DFT results

Mg4P6N12S [I-43m], (211) surface, half a plane of N termination above N, from the bulk band edges | DFT (r2SCAN) | electron affinity: 1.1 eV
C8H24F6N7NiP [P-1], (010) surface, ending in 2 H over H and C3H, from the bulk band edges | hybrid DFT (HSE06) | electron affinity: 0.6 eV
Cu2PO4F [C2/c], (001) surface, half a plane of Cu termination above OF, 2 O, Cu, O, P, P, O, Cu, 2 O, OF and 2 Cu, from the bulk band edges | hybrid DFT (HSE06) | electron affinity: 4.3 eV
BaCr2O7 [C2/c], (010) surface, ending in 2 O over 4 O, 2 O and 2 Cr, from the bulk band edges | hybrid DFT (HSE06) | electron affinity: 5.6 eV
CdAg2GeTe4 [I-4], (112) surface, Te termination above Ag2CdGe, from the bulk band edges | hybrid DFT (HSE06) | electron affinity: 5.3 eV
TaFeBa2O6 [Fm-3m], (100) surface, half a plane of Ba2O2 termination above FeTaO4, from the bulk band edges | hybrid DFT (HSE06) | electron affinity: 1.3 eV
Sn2ZnO5 [Cmcm], (001) surface, half a plane of ZnO termination above O, from the bulk band edges | DFT (r2SCAN) | electron affinity: 5.5 eV
SnZnSbP [Cc], (010) surface, Zn termination above P, from the bulk band edges | r2SCAN+rVV10 | electron affinity: 4.3 eV
Sn4TiO10 [P-1], (012) surface, 5 O termination above Ti2Sn3, from the bulk band edges | hybrid DFT (HSE06) | electron affinity: 5.2 eV
Zn3TeSe2 [Cc], (33-1) surface, ending in Zn2TeSe2 over Zn, from the bulk band edges | r2SCAN+rVV10 | electron affinity: 3.9 eV
FeSi-type OsSi [P2_13], (110) surface, Si termination above OsSi, from the bulk band edges | DFT (r2SCAN) | electron affinity: 4.8 eV
Na2YMoO4(PO4) [Ibca], (001) surface, ending in 2 O over Mo, from the bulk band edges | hybrid DFT (HSE06) | electron affinity: 2.9 eV
SnBeAsP [Cc], (20-1) surface, As termination above Be, from the bulk band edges | hybrid DFT (HSE06) | electron affinity: 3.8 eV
beta-GeSe2, (012) surface, Se (out of GeSe) termination above Ge, 2 Se (out of GeSe3), 2 Se, Se, 2 Ge, GeSe (out of GeSe3), Se, GeSe2, Ge (out of GeSe) and Se, from the bulk band edges | r2SCAN+rVV10 | electron affinity: 4.1 eV
Y2C3N6 [C2/m], (100) surface, N termination above C, from the bulk band edges | hybrid DFT (HSE06) | electron affinity: 2.7 eV
HgZnTe2 [P-4m2], (100) surface, ending in ZnTe over HgTe, from the bulk band edges | hybrid DFT (HSE06) | electron affinity: 4.3 eV
2H-CuInO2 [P63/mmc], (10-11) surface, ending in half a plane of In over O, from the bulk band edges | DFT (r2SCAN) | electron affinity: 4.2 eV
ordered Mg0.25Zn0.75F2 [Cm], (010) surface, MgZn3F8 termination above MgZn3F8, from the bulk band edges | hybrid DFT (HSE06) | electron affinity: 2.8 eV
NbCaO4 [P-1], (100) surface, O termination above O and Ca, from the bulk band edges | hybrid DFT (HSE06) | electron affinity: 3.2 eV
rock-salt SrS [Fm-3m], (210) surface, ending in SrS over SrS, from the bulk band edges | r2SCAN+rVV10 | electron affinity: 2.0 eV
VTiMnSe2S2 [Cm], (201) surface, half a plane of Mn termination above S, from the bulk band edges | hybrid DFT (HSE06) | electron affinity: 4.1 eV
Ca3AsBr3 [Pm-3m], (310) surface, ending in Br (out of CaAsBr) over half a plane of Ca2Br2, Br (out of CaAsBr) and Ca2Br2, from the bulk band edges | r2SCAN+rVV10 | electron affinity: 2.9 eV
W3La2O12 [C2/c], (11-1) surface, half a plane of O termination above O, O, WO, half a plane of O and La, from the bulk band edges | hybrid DFT (HSE06) | electron affinity: 4.2 eV
SnZr3O8 [I-42m], (001) surface, 2 O termination above ZrSn, from the bulk band edges | hybrid DFT (HSE06) | electron affinity: 3.0 eV